compound & system & theory & remark & result \\
\hline
SiH2CH3 adsorbed on Si-terminated tetragonal MoSi2(112) precovered with 12.1 O per nm² & 1.24 nm² cell & rev-vdW-DF2 & the surface itself rearranges; the layer has a lower arrangement that the search missed; may include a further rebuilding of the surface & shortest Si_ads–Si_surf distance 2.38 Å; C–H bond distance in the adsorbate 1.10 Å; C–Si bond distance in the adsorbate 1.88 Å; Si–H bond distance in the adsorbate 1.50 Å \\
amorphous HfO2 with 6.7 OH per nm², then modified (added HCl: 6.7 per nm²) & recoil ejection of H3O from the surface, kick along the outward normal to the group H3O as a whole, which has no covalent bonds to the surface and whose O lies 0.41 Å below the highest atom, 1.19 nm² cell at 0 K, one trajectory after a recoil of 3.361 eV, the departing fragment being the kicked atoms with any ligands that hung on them, less any that have broken away & r2SCAN molecular dynamics & may be off, as the trajectory didn't conserve energy well; a learned potential made the glass & μ of the departing fragment within its integration spheres at 8.8 fs 0.00 μ_B; μ of the departing fragment within its integration spheres at 18.9 fs 0.00 μ_B; μ of the departing fragment within its integration spheres at 29.31 fs 0.00 μ_B; μ of the departing fragment within its integration spheres at 43.31 fs 0.00 μ_B; μ of the departing fragment within its integration spheres at 66.65 fs 0.00 μ_B; μ of the departing fragment within its integration spheres at 86.06 fs 0.00 μ_B \\